Calculated properties

1. K2MnCrO4 in I-4: r²SCAN calculated least direct gap 1.80 eV
2. CaMgAl in Imma, no spin: r²SCAN formation energy -0.2 eV per atom